With DFT-r2SCAN, we obtain for a Ni(Co) center in MgLaCoAl2 (#123) (1 in 8) a substitutional energy of -0.23 eV.

With r2SCAN+SOC, we obtain for Zr substituting for Ta in TaNb2Ru5 (Pbam) (1 in 4) (remark: doubtful: it includes the strain energy of another functional's geometry) a substitutional energy of 0.27 eV.

Calculations on Sb substituting for Se in TiPt2S5Se (P3m1) (1 in 4) with MACE-MPA-0+D3(BJ) (machine-learned potential) yield a substitutional energy of 1.40 eV.

With r2SCAN+SOC, we obtain for a Hf(Sc) center in SrMgSc2Au4 (#166) (1 in 8) (remark: doubtful: it includes the strain energy of another functional's geometry) a substitutional energy of 0.84 eV.

With DFT (LDA), we obtain for a Sb(P) center (next to 4 In) in In3Ga4P4As3 (#160) (1 in 12) (remark: doubtful: it includes the strain energy of another functional's geometry) a substitutional energy of 0.75 eV.

Calculations on a Se(Cl) center in PbFCl-type gadolinium oxide chloride (1 in 8) with DFT-PBEsol yield a substitutional energy of 3.17 eV.

With PET-OMat-S (machine-learned potential), we obtain for a Se(As) center (site 2 of 6) in In3Ga5P2As6 (#8) (1 in 18) a substitutional energy of -0.13 eV.

With DFT-HSE06, we obtain for an O(C) center (next to 3 Ti and 3 V) in Ti5V3C2N2 (#8) (1 in 4) (remark: doubtful: it includes the strain energy of another functional's geometry) a substitutional energy of -2.30 eV.

Calculations on Cs substituting for K (site 2 of 2) in K4Zr5O12 (P-3m1) (1 in 8) with WC (remark: doubtful: it includes the strain energy of another functional's geometry) yield a substitutional energy of 0.37 eV.

With WC, we obtain for a Sn(In) center in SrAu2In (#166) (1 in 8) (remark: doubtful: it includes the strain energy of another functional's geometry) a substitutional energy of 0.04 eV.

Calculations on a Cd(In) center (next to 4 As) in In4AlN2As3 (#8) (1 in 12) with PET-OMAD-S (machine-learned potential) yield a substitutional energy of 0.50 eV.

Calculations on an Al(Si) center in V5RuSi2 (#115) (1 in 8) with DFT-r2SCAN yield a substitutional energy of 1.06 eV.

With DFT-PBEsol, we obtain for a Sb(Te) center (next to 1 Pt and 2 V) in a sheet of PtV2Te6 (1 in 18) a substitutional energy of 0.75 eV.

With WC, we obtain for In substituting for Cd (next to 1 S, 2 Se and 1 Te) in Cd5SSeTe3 (P1) (1 in 15) (remark: doubtful: it includes the strain energy of another functional's geometry) a substitutional energy of 0.68 eV.

Calculations on an In(Mg) center in MgTi2Sn (#123) (1 in 8) with PET-OMAD-S (machine-learned potential) yield a substitutional energy of -0.31 eV.

Calculations on Cd substituting for Zn (next to 2 Ni and 7 Zn) in NiZn6 (Cmcm) (1 in 24) with PET-MAD-S 1.6 (machine-learned potential) yield a substitutional energy of 0.25 eV.